DFT results

* reaction Ru(C2H5)Cp(CO)2* → Ru(C2H5)Cp(CO)* + CO* on Ru(0001) precovered with 7.5 H per nm², lateral cell area: 1.59 nm²: rev-vdW-DF2 Ru-C distance in the transition state (breaking bond) 2.48 Å, magnitude of the transition state's imaginary frequency (rigid slab) 96 cm-1, net Bader charge on the adsorbate in the transition state -0.60 e, zero-point correction to the forward barrier -0.03 eV